DFT results

* InPt2Sn (Pmmn, #59): DFT (r2SCAN) states at the Fermi level 0.34 per eV per atom
* SrLaPdAg (Amm2): DFT (r2SCAN) states at the Fermi level 0.75 per eV per atom
* La3In2Sn (P-3m1): DFT (r2SCAN) states at the Fermi level 0.45 per eV per atom
* IrMn3Zr4 (P2/m, #10): DFT (r2SCAN) states at the Fermi level 0.73 per eV per atom